We ran r2SCAN on MnRuAl₁₂ (space group No. 38) and found that its bulk resistivity times mean free path along the axis where the product is largest is 50.9 ×10⁻¹⁶ Ω m².